DFT results

- the gas-phase dissociative electron attachment e⁻ + Cu(OiPr) → Cu⁻ + OiPr: r2SCAN-D4//ωB97X-D3(BJ) (remark: not checked against measurements) minimum energy thermochemically required for the reaction at 0 K 1.40 eV
- gas-phase ion-pair formation e⁻ + AlMe2(O2CH) → AlMe(O2CH)⁺ + CH3⁻ + e⁻: ωB97M-V//ωB97X-D3(BJ) (remark: not checked against measurements) minimum energy thermochemically required for the reaction at 0 K 9.92 eV
- gas-phase dissociative ionization e⁻ + Ga(iPr)3 → Ga(iPr)2 + iPr⁺ + 2 e⁻: r2SCAN-D4//ωB97X-D3(BJ) (remark: not checked against measurements) minimum energy thermochemically required for the reaction at 0 K 9.88 eV
- gas-phase dissociative electron attachment e⁻ + AuMe(PH3) → Au(PH3) + CH3⁻: PBE0-D3(BJ)//ωB97X-D3(BJ) (remark: not checked against measurements) minimum energy thermochemically required for the reaction at 0 K 3.22 eV
- the gas-phase dissociative ionization e⁻ + SiCl3(NCO) → SiCl3⁺ + NCO + 2 e⁻: ωB97M-V//ωB97X-D3(BJ) (remark: not checked against measurements) minimum energy thermochemically required for the reaction at 0 K 12.86 eV
- the gas-phase dissociative electron attachment e⁻ + OsMe2 → OsMe⁻ + CH3: B2GP-PLYP-D3(BJ)//ωB97X-D3(BJ) (remark: not checked against measurements; a ground state's spin is unsure; spin-contaminated) minimum energy thermochemically required for the reaction at 0 K 1.75 eV
- the gas-phase dissociative electron attachment e⁻ + ZnHMe → ZnH⁻ + CH3: B2GP-PLYP-D3(BJ)//ωB97X-D3(BJ) (remark: not checked against measurements) minimum energy thermochemically required for the reaction at 0 K 2.35 eV
- gas-phase dissociative electron attachment e⁻ + SiCpMe3 → SiMe3⁻ + Cp: r2SCAN-D4//ωB97X-D3(BJ) (remark: not checked against measurements) minimum energy thermochemically required for the reaction at 0 K 2.28 eV